DFT results

Cu₅MgS₃Te₃ (space group P3m1, #156)
functional: MACE-MPA-0 (machine-learned potential)
bulk modulus: 52 GPa

Cd₄S₃Se₃Sn₂ (space group Cm, #8)
functional: r2SCAN
bulk modulus: 63 GPa

Yb2O2Te (space group P-3m1), at 3 GPa
functional: HSE06
bulk modulus: 128 GPa

Co₃Nb₂Si (space group P6₃/mmc, #194)
functional: r2SCAN
bulk modulus: 249 GPa